Computed values

## (100) monoclinic Pb3S2Se surface (space group C2/m), slab thickness = 6.4 Å
PET-MAD-S 1.6 (machine-learned potential) results
surface energy: 0.53 J/m²

## (11-20) rhombohedral RuIr surface (space group R-3m), slab thickness = 5.4 Å
GGA-PBEsol results
surface energy: 3.37 J/m²

## (100) monoclinic GaAl surface (space group C2/m), slab thickness = 4.7 Å
GGA-PBEsol results
surface energy: 0.74 J/m²

## (100) orthorhombic Ru2CoCuAl2 surface (space group Cmmm), slab thickness = 6.2 Å
r²SCAN results
remark: doubtful: it includes the strain energy of another functional's geometry
surface energy: 2.29 J/m²

## (100) tetragonal NaAlSi surface (space group P4/nmm), slab thickness = 10.2 Å
LDA results
surface energy: 0.75 J/m²

## YAlO3 (space group R-3c), (11-20) surface, 10.5 Å film
GGA-PBEsol results
surface energy: 1.47 J/m²

## LiAgCl2 (space group R3m), (11-20) surface, 4.0 Å film
LDA results
remark: doubtful: it includes the strain energy of another functional's geometry
surface energy: 0.21 J/m²

## TaNbC2 (space group P-6m2), (11-20) surface, 7.6 Å film
MACE-MPA-0 (machine-learned potential) results
surface energy: 2.22 J/m²

## (010) monoclinic Ge2SiC3 surface (space group Cm), slab thickness = 6.4 Å
GGA-PBE results
surface energy: 0.99 J/m²

## (100) D022-TiGa3 surface (space group I4/mmm), slab thickness = 7.5 Å
MACE-MPA-0 (machine-learned potential) results
surface energy: 1.34 J/m²

## (11-20) rosiaite-type PbSb2O6 surface, slab thickness = 8.1 Å
WC results
remark: doubtful: it includes the strain energy of another functional's geometry
surface energy: 1.21 J/m²

## (010) orthorhombic Ta3CN2 surface (space group Imm2), slab thickness = 4.5 Å
GGA-PBEsol results
surface energy: 3.83 J/m²